Q: What does r²SCAN+rVV10, against HSE06's band edges give for an interstitial H atom (Hᵢ) in Ba₂YAlPo₅ [Cmc2₁]?
A: The EC − ED is 0.56 eV, the EA − EV is 0.58 eV and the deepest defect transition level, from the nearer of the VBM and CBM is 0.56 eV.

Q: What does r²SCAN, against HSE06's band edges give for interstitial H in CdPbAs4P10 [Pnma]?
A: The EC − ED is 0.76 eV, the EA − EV is 1.21 eV and the deepest defect transition level, from the nearer of the VBM and CBM is 0.76 eV.

Task: estimate the r²SCAN+rVV10, against HSE06's band edges result for an interstitial H atom (Hᵢ) in cesium silver antimony bromide double perovskite.
Answer: EC − ED 0.93 eV, EA − EV 0.57 eV and deepest defect transition level, from the nearer of the VBM and CBM 0.57 eV

Q: What does r²SCAN, against HSE06's band edges give for Sc on Th's site in Th16As2O29 [I-42m]?
A: The EC − ED is 2.49 eV, the EA − EV is 0.97 eV, the deepest defect transition level, from the nearer of the VBM and CBM is 0.97 eV, the defect emission peak energy is 1.76 eV and the classical capture barrier is 1.02 eV.

Task: estimate the r²SCAN+rVV10, against HSE06's band edges result for an interstitial Li atom (Liᵢ) in ZnBeSe₂ [Pna2₁].
Answer: EC − ED 0.58 eV, EA − EV 3.12 eV and deepest defect transition level, from the nearer of the VBM and CBM 0.58 eV

Q: What does r²SCAN+rVV10, against HSE06's band edges give for interstitial H in Na2SnS2 [Pnma]?
A: The EC − ED is 1.01 eV, the Hi acceptor level above the VBM is 0.93 eV and the deepest defect transition level, from the nearer of the VBM and CBM is 0.93 eV.

Q: What does r²SCAN, against HSE06's band edges give for P on the S site (P_{S}) in GaAlS₃ [Cc]?
A: The EC − ED is 3.29 eV, the dopant acceptor ionisation energy (Ea − Ev) is 1.03 eV and the deepest defect transition level, from the nearer of the VBM and CBM is 1.03 eV.

Task: estimate the a hydrogen-like model (on r²SCAN's band mass) result for an interstitial H atom (Hᵢ) in lanthanum tungsten nitride [Ima2] (remark: a hydrogen-like estimate).
Answer: EC − ED 0.00 eV and deepest defect transition level, from the nearer of the VBM and CBM 0.00 eV

Task: estimate the r²SCAN+rVV10, against HSE06's band edges result for As on the Se site (As_{Se}) in antifluorite potassium selenide [Fm3̄m].
Answer: EC − ED 2.46 eV, EA − EV 2.18 eV and deepest defect transition level, from the nearer of the VBM and CBM 0.88 eV

Task: estimate the r²SCAN, against HSE06's band edges result for P on S's site in CaCu2S2 [P-3m1].
Answer: EC − ED 2.42 eV, dopant acceptor ionisation energy (Ea − Ev) 0.19 eV and deepest defect transition level, from the nearer of the VBM and CBM 0.19 eV

Q: What does r²SCAN, against HSE06's band edges give for an interstitial H atom (Hᵢ) in SrAs₄ [P4₁2₁2]?
A: The EC − ED is 0.68 eV, the Hi acceptor level above the VBM is 0.92 eV and the deepest defect transition level, from the nearer of the VBM and CBM is 0.68 eV.

Task: estimate the r²SCAN+rVV10, against HSE06's band edges result for Te on the I site (Te_{I}) in RaAcI₅ [P2₁/m].
Answer: EC − ED 2.56 eV, dopant acceptor level above the VBM 1.06 eV and deepest defect transition level, from the nearer of the VBM and CBM 1.06 eV